With DFT-r2SCAN, we obtain for Li2 S2 Se1 U1 [C2/m, No. 12] an average Li Bader charge of 0.91 e, an average U Bader charge of 2.04 e, an average Se Bader charge of -1.26 e and an average S Bader charge of -1.30 e.
With r²SCAN+rVV10, we obtain for Co1 O8 Pt3 [R-3m, No. 166] an average Co Bader charge of 1.61 e, an average Pt Bader charge of 1.63 e and an average O Bader charge of -0.81 e.